Crystal & System & Method & Remark & Result \\
\hline
P4̅m2 InAlP$_2$ with O at 6.8×10²⁰ cm⁻³ on 3.12% of P sites & ordered alloy, neutral dopants in a periodic supercell, undoped r2SCAN lattice parameters, without SOC & TASK on r2SCAN geometries & not checked against measurements & total magnetization per dopant atom 1 μB; on-site magnetic moment of oxygen 0.07 μB; magnetization on the sites adjacent to O 0.18 μB \\
sphalerite (zinc sulfide) & Ag$_{Zn}$–Vac$_{S}$, most favourable atomic arrangement for each defect charge & HSE06 hybrid DFT & not checked against measurements & E(+1/-1) - E$_{VBM}$ 1.77 eV; ∂(ε(+1/-1) − E$_{VBM}$)/∂P -141 meV/GPa; d[E$_C$ − ε(+1/-1)]/dP 204 meV/GPa \\